zircon-type YVO4 by HSE06 with spin-orbit coupling where it matters, over all directions → CBM effective mass 1.13 m_0
half-Heusler ScNiBi (space group F-43m, cubic) by r²SCAN+rVV10 → CBM effective mass 0.73 m_0
In2TeS2 (space group Cmc21) by r²SCAN+rVV10, without spin-orbit coupling, over all directions → CBM effective mass 0.22 m_0
Cd3ZnSe4 (space group P-43m, cubic) by r²SCAN, without spin-orbit coupling, over all directions → CBM effective mass 0.11 m_0
PbSbO2Cl (space group Cmcm, orthorhombic) by r²SCAN+rVV10 → CBM effective mass 0.33 m_0
HoTaO4 (space group P2/c) by HSE06 with spin-orbit coupling where it matters, over all directions (remark: without spin-orbit coupling) → CBM effective mass 1.81 m_0
MgZn4S5 (space group P3m1, trigonal) by r²SCAN, without spin-orbit coupling, over all directions → CBM effective mass 0.22 m_0
Be2GeSiN4 (space group Pc) by HSE06 with spin-orbit coupling where it matters, over all directions → CBM effective mass 0.53 m_0
CaBi2Te4 (space group R-3m) by r²SCAN, over all directions → CBM effective mass 0.25 m_0
Li3PaS4 (space group P2/c, monoclinic) by r²SCAN+rVV10 → CBM effective mass 16.44 m_0
KHg(NO3)Cl2 (space group P6_3/mmc, hexagonal) by r²SCAN+rVV10 → CBM effective mass 2.01 m_0
Pb3TeO6 (space group C2/m, monoclinic) by r²SCAN, over all directions → CBM effective mass 0.46 m_0
Bi2GeS4 (space group R-3m, rhombohedral) by r²SCAN, over all directions → CBM effective mass 0.27 m_0
BiO2 (space group C2/c, monoclinic) by r²SCAN, without spin-orbit coupling, over all directions → CBM effective mass 0.80 m_0
Ba3MoO6 (space group R-3, rhombohedral) by r²SCAN+rVV10 → CBM effective mass 1.45 m_0
Tl2HgSnSe4 (space group I-42m, tetragonal), carriers: electrons by HSE06 with spin-orbit coupling where it matters, over all directions → CBM effective mass 0.52 m_0
Ca2InTaO6 (space group P21/c) by HSE06 with spin-orbit coupling where it matters, over all directions → CBM effective mass 0.82 m_0
Ba2ZnSi2O7 (space group C2/c, monoclinic) by r²SCAN+rVV10 → CBM effective mass 0.44 m_0
BaMg3GeN4 (space group Cm, monoclinic) by HSE06 with spin-orbit coupling where it matters, over all directions → CBM effective mass 0.40 m_0
Ag2HfTe3 (space group C2/m, monoclinic), carriers: electrons by HSE06 with spin-orbit coupling where it matters, over all directions → CBM effective mass 0.95 m_0
CuHg2AlS4 (space group I-4, tetragonal) by r²SCAN, without spin-orbit coupling, over all directions → CBM effective mass 0.13 m_0
MgZrN2 (space group I4_1/amd, tetragonal) by HSE06 with spin-orbit coupling where it matters, over all directions → CBM effective mass 0.29 m_0
SrZrO3 (space group R3m, rhombohedral) by r²SCAN+rVV10 → CBM effective mass 0.73 m_0
Ba16HgMn7I48 (space group P-1, triclinic) by r²SCAN+U+rVV10, without spin-orbit coupling, over all directions (remark: or more) → CBM effective mass 50.00 m_0
8H-SiC (space group P63mc) by r²SCAN+rVV10 → CBM effective mass 0.39 m_0; vs experimental value: SiC (α, wurtzite, P63mc): electron mass 0.6 m_e
rutile GeO2 (space group P42/mnm) by HSE06 with spin-orbit coupling where it matters, over all directions → CBM effective mass 0.28 m_0
Zn2InPN4 (space group I-4) by HSE06 with spin-orbit coupling where it matters, over all directions → CBM effective mass 0.29 m_0
Mg3HgO4 (space group Pm-3m) by HSE06 with spin-orbit coupling where it matters, over all directions → CBM effective mass 0.22 m_0
La4AgO7 (space group C2/m, monoclinic) by HSE06 with spin-orbit coupling where it matters, over all directions (remark: without spin-orbit coupling) → CBM effective mass 1.04 m_0
ScInS3 (space group Cmc2_1, orthorhombic) by r²SCAN, without spin-orbit coupling, over all directions → CBM effective mass 1.19 m_0
Cd2TeSe (space group P-4m2, tetragonal), carriers: electrons by HSE06 with spin-orbit coupling where it matters, over all directions → CBM effective mass 0.11 m_0
ScP5 (space group P21/m) by r²SCAN, over all directions → CBM effective mass 0.44 m_0